DFT results

[PBEsol] In3AlO6 [Cm, monoclinic]: electron effective mass = 0.19 m_e
[rSCAN] chalcopyrite silver aluminum selenide [I-42d, tetragonal], (110) facet, 10.4 Å thick (remark: doubtful: it includes the strain energy of another functional's geometry): surface energy = 0.4 J/m2
[PET-OMAD-S (machine-learned potential)] YScInN3 [P3m1, trigonal], Hf dopant on an Y site, 1/4 substitution: substitution energy = -0.4 eV
[PBE0] KRbAu2 [Fm-3m, cubic], neutral Rb antisite on the K site, cell size N_atoms = 32 (remark: doubtful: the run may have ended in a false, metastable or unconverged electronic or spin state): calculated widest gap near the Fermi level = 0.918 eV, calculated gap between filled and empty levels = 0.918 eV
[r2SCAN] cubic rubidium selenide, (110) facet, 23.0 Å thick: electron affinity = 1.5 eV
[PW91] TiSi3O8 [C222, orthorhombic]: volume = 10 Å³/atom
[PET-MAD-S 1.6 (machine-learned potential)] GeSi4C [Cm, monoclinic], (010) facet, 7.1 Å thick: surface energy = 1.4 J/m2
[LDA] C3Si3N8 [Pm]: calculated band gap = 2.3 eV
[LDA] CoNiGe2 [Pmc21, orthorhombic]: density of states within about 0.4 eV of the Fermi level = 0.392 states/eV per atom
[B3LYP+D3(BJ)-ATM] MoSeTe [P-6m2, hexagonal]: calculated widest gap near the Fermi level = 1.043 eV, calculated gap between filled and empty levels = 1.043 eV
[PET-OMat-S (machine-learned potential)] CoNi2Cu2 [I4/mmm, tetragonal]: lowest optical phonon at the zone centre (negative if imaginary) = 112.8 cm⁻¹
[PBE] TiSnSe4 [P-3m1], Al substituting for Ti, under +1% of biaxial strain in the (0001) plane, 1 in 4 (remark: doubtful: it includes the strain energy of another functional's geometry): substitution energy = 1.7 eV
[AM05] FeB-type zirconium monogermanide, (001) facet, 10.8 Å thick: density of states within about 0.2 eV of the Fermi level = 0.523 states/eV per atom
[PBEsol] Hg2ZnTe3 [P1, triclinic], Bi dopant on a Te site (site 3 of 6), 1/12 substitution: substitution energy = 1.3 eV
[MACE-MPA-0 (machine-learned potential)] VCr3 [Fm-3m, cubic]: energy of mixing from V and Cr in the Im-3m structure = -49.90 meV/atom
[PBE] Sr2TlAsI2 [P-6m2], neutral As-on-Tl antisite, under +0.75% of biaxial strain in the (0001) plane (on the ordered crystal's own axes), 24-atom cell: mean outward shift of the defect site's first shell of neighbours = 0.131 Å, largest shift of a host atom = 0.134 Å
[PBEsol] ZrTeSe, 2D sheet: calculated band gap = 0.0 eV
[PBE] Cd4As2S [P3m1, trigonal], (11-20) facet, 11.1 Å thick: electron affinity = 4.3 eV
[rev-vdW-DF2] CoPAs2Cl2 [C2], sheet, 2 layers: largest spin moment on one atom = 1.498 μB
[vdW-DF2] MoReS4 [Pmma, orthorhombic]: volume = 20 Å³/atom
[HSE06] Ga2AlBP4 [Cm, monoclinic]: calculated band gap = 1.6 eV
[PBE] Li2F [P-3m1, trigonal], B dopant on a F site, 1/9 substitution: density of states within about 0.4 eV of the Fermi level = 0.157 states/eV per atom
[PBE] TaAg3 [I4/mmm, tetragonal]: density = 11.97 g/cm³, mean distance to the nearest neighbour = 2.833 Å, mean distance from Ag to its 12 nearest neighbours = 2.979 Å
[PBEsol] Pt3Hg [Pm-3m, cubic], (111) facet, 9.2 Å thick: work function = 5.3 eV